Computed values

When Ca3Ag8Al (R3m, no. 160) is calculated with DFT (r2SCAN), the formation enthalpy is -0.18 eV/atom.

When CaLa2Pt9 (R-3m, no. 166) is calculated with DFT (r2SCAN), the formation enthalpy is -0.92 eV/atom.

When Rb2HPO4 (P21, no. 4) is calculated with DFT (r2SCAN), the formation enthalpy is -2.17 eV/atom.

We ran r²SCAN+rVV10 on ordered PbTe0.75S0.25 (P4/mmm, no. 123) and found that its formation enthalpy is -0.49 eV/atom.

When Ba2SbAt (R-3m, no. 166) is calculated with r²SCAN+rVV10, the formation enthalpy is -1.58 eV/atom.

When La2CrSi2 (C2/m, no. 12) is calculated with DFT (r2SCAN), the formation enthalpy is -0.62 eV/atom.

When LaBiAl2O6 (Imm2, no. 44) is calculated with DFT (r2SCAN), the formation enthalpy is -2.93 eV/atom.

We ran r²SCAN+rVV10 on Y2SbS (R-3m, no. 166) and found that its formation enthalpy is -1.81 eV/atom.

We ran DFT (r2SCAN) on NdY3S6 (P21/m, no. 11) and found that its formation enthalpy is -2.42 eV/atom.

We ran r²SCAN+U+rVV10 on Na2CrBr4 (C2/m) and found that its formation enthalpy is -1.43 eV/atom.

We ran DFT (r2SCAN) on BaLaAg5Al5 (Pmmm, no. 47) and found that its formation enthalpy is -0.31 eV/atom.

We ran DFT (r2SCAN) on La4Pd (I4/m, no. 87) and found that its formation enthalpy is -0.30 eV/atom.

When YPd7Si2 (I4/mmm, no. 139) is calculated with DFT (r2SCAN), the formation enthalpy is -0.77 eV/atom.

We ran DFT (r2SCAN) on Sc3TiFe8 (R3m, no. 160) and found that its formation enthalpy is -0.20 eV/atom.

When Rb5O2Cl2 (C2/m, no. 12) is calculated with r²SCAN+rVV10, the formation enthalpy is -1.58 eV/atom.

We ran DFT (r2SCAN) on Ir2InGa2 (P4/mbm, no. 127) and found that its formation enthalpy is -0.34 eV/atom.